According to HSE06 hybrid DFT, a Si atom (bonded to 1 O at 1.64 Å and 3 N at 1.73 to 1.79 Å; 1.3 Å into the amorphous Si2N2O from the interface) in a stack of Si2N2O-on-silicon system with (001) substrate orientation (remark: one small model of the interface) has a net charge on Si from ground-state IAO population analysis of 1.55 e.